| compound | system | theory | shortest Cr-S distance [Å] |
|---|---|---|---|
| gaseous CrS3⁺ | doublet, rearranged, cation of: chromium trisulfide | ωB97X-D3(BJ) | 2.105 |